{"formula": "(010) 180° DW in polar Pca21-phase Hf0.125Zr0.875O2", "case": "tetragonal distortion pattern reversed across the wall, polar layers aligned, Pbca-like at the wall, single random configuration of 168 sites", "xc": "r²SCAN on r²SCAN+rVV10 geometries", "remark": "not checked against measurements", "wall energy [mJ/m²]": -14}
{"formula": "the 180° domain wall on (010) in polar orthorhombic (Pca21) Hf0.500Zr0.500O2", "case": "with the tetragonal pattern reversed and the polar layers in register, which is locally Pbca, one random arrangement of 168 sites", "xc": "PBEsol on r²SCAN+rVV10 geometries", "remark": "not checked against measurements", "wall energy [mJ/m²]": -24}